| Crystal | Space group | Functional | Formation energy [eV/atom] |
|---|---|---|---|
| tetragonal KLiMgSiTe₄ | I-4, tetragonal | HSE | -0.79 |
| trigonal Mg₃Si₂Te₆ | P-31c, trigonal | r²SCAN | -0.62 |
| tetragonal NaBa₂AgTe₂F₂ | P-4m2, tetragonal | HSE | -2.28 |
| rhombohedral Cs₂La₂S₃ | R-3m, rhombohedral | rev-vdW-DF2 | -1.74 |
| trigonal Ti₃₀WMo₆N₃₉ | P3, trigonal | r²SCAN | -1.62 |
| orthorhombic Cu₂NiSi | Cmce, orthorhombic | r²SCAN | -0.21 |
| monoclinic YO(NO₃) | C2/m, monoclinic | HSE06+D3 | -1.74 |
| trigonal Hf₂Sb₂N | P-3m1, trigonal | r²SCAN | -0.89 |
| cubic RbMoO₃ | Pm-3m, cubic | r2SCAN+rVV10 | -2.20 |
| rhombohedral CdAlSbS | R3m, rhombohedral | HSE06+D3 | -0.51 |
| omeiite (OsAs2) | Pnnm | r2SCAN+rVV10 | -0.29 |
| tetragonal Ba₇Hf₄O₁₃ | I4/mmm, tetragonal | r²SCAN | -3.25 |
| trigonal SnAs₂O₆ | P-31m, trigonal | r²SCAN | -1.30 |
| tetragonal BaSrCuGaO₃Se | P4/nmm, tetragonal | r2SCAN+rVV10 | -2.20 |
| tetragonal AgCuZnSnSe₄ | I-4, tetragonal | r2SCAN+rVV10 | -0.43 |
| Ca13Cd4O17 | P4/mmm | LAK | -2.73 |